Computed values

## InGaZnO4 (P2/m), iron atom occupying a gallium lattice site (Fe_Ga), with its cations ordered, net spin 4 μB at charge +1 and 5 μB at charge 0
DD-r2SCAN + one-dimensional multiphonon theory with HSE06 coupling results
remark: other routes probably dominate; depends on where the coupling is taken; such values missed their lab check badly, and real capture can be far faster
direct multiphonon electron capture cross-section at 300 K, charge state +1: 6.1e-22 cm²

## ClF3 on Si0.5Ge0.5(100) where every dimer has OH on its Si atom and H on its Ge atom, these alternating sides along the row, coverage 0.82 per nm², intact
HSE06-D3//r2SCAN+rVV10 results
remark: not checked against measurements; one random arrangement of the alloy; at best metastable, as a reacted form is lower in r2SCAN+rVV10
adsorption energy E_ads (negative = exothermic): -0.49 eV